Calculated properties

compound, symmetry, case, method, remark, frequency of the lowest Γ-point optical mode (negative values denote imaginary frequencies) [cm-1]
Fe7Pt, Cmmm, -, MACE-MPA-0 (machine-learned potential), -, 106.2
ZnSnO2, P4mm, -, MACE-MPA-0+D3(BJ) (machine-learned potential), doubtful: it relaxed to a cell whose proportions differ from the given one's by over 8%, 138.9
Sr2PbRuO6, P4/mmm, -, SevenNet-0 (machine-learned potential), -, -195.3
GeSn2N4, P21/m, +3.6% shear strain between [100] and [010], MACE-MPA-0 (machine-learned potential), -, 68.44
GaAl2N3, P3m1, -, PET-OMat-S (machine-learned potential), -, 148.0
LaHg2, P6/mmm, -1% (0001) biaxial strain, r2SCAN, -, 43.16
Sc2GaN3, I4/mmm, -, PET-MAD-S 1.6 (machine-learned potential), -, 46.91
B2 W0.5Mo0.5, -, -4.5% strain applied along the [111] axis, PET-OMAD-S (machine-learned potential), -, 181.8
HfPtS4, P2/m, -2% uniaxial strain along [100], PBE+D3(BJ), -, -83.43
Fe3MnNi2B6, Amm2, -, MACE-MPA-0 (machine-learned potential), -, 150.0
ScAl3C3, P63/mmc, -0.5% strain applied along the [0001] axis, CHGNet 0.3.0 (machine-learned potential), -, 89.49
TiGeO4, Cmmm, -, PBE+U, -, 150.4
IrCuAl4, I422, -, PET-OMat-S (machine-learned potential), -, 114.3
half-Heusler MgPtSb, -, -, LDA, -, 139.2
ordered Si0.5Ge0.5, P3m1, +0.8% (0001) biaxial strain, PBE, -, 55.56
B1 InN, -, "uniaxial strain ∥ [001]: +1.6%, transverse dimensions constant", GFN1-xTB (tight binding), -, 218.9